Computed values

a free-standing (011) film of 8 cation layers cut from antipolar orthorhombic (Pbca) ZrO2, indexed on a 10.1 × 5.3 × 5.1 Å cell, with 6 H2O taken up on each face per 74 Å² cell / r²SCAN+rVV10 (remark: not checked against measurements; sensitive to the arrangement of H; the k-mesh can miss a band edge) / electron affinity from the bulk CBM, averaged over both surfaces 1.70 eV
unsupported (001) nanosheet comprising 6 cationic layers of t-Hf<sub>0.5</sub>Zr<sub>0.5</sub>O<sub>2</sub> (P42/nmc), hkl for a 3.6 × 3.6 × 5.2 Å cell, Hf/Zr planes alternating, +2 O (peroxide) per face per 26 Å² / one-shot HSE06 on r²SCAN+rVV10 orbitals and geometries (remark: not checked against measurements; the k-mesh can miss a band edge) / electron affinity from the bulk CBM, averaged over both surfaces 4.08 eV
vacuum-separated HfO<sub>2</sub> (010) slab containing 6 cation layers and constructed from the monoclinic structure (space group P21/c), O → 2 Cl substitution, 1 per 26 Å² on each side / HSE06 on r²SCAN+rVV10 geometries (remark: not checked against measurements; the k-mesh can miss a band edge) / electron affinity from the bulk CBM, averaged over both surfaces 3.67 eV